First-principles data

Q: What does GGA-PBEsol give for BaTlO6I [P312]?
A: The Hill shear modulus is 28.72 GPa, the modulus of elasticity (Hill average) is 76.69 GPa, the second-order elastic constant C11 is 150.8 GPa, the second-order elastic constant C12 is 92.60 GPa and the second-order elastic constant C13 is 46.50 GPa.

Q: What does r²SCAN give for MnPtCo₄ [Cmmm]?
A: The total magnetic moment per atom is 1.9 μB/atom.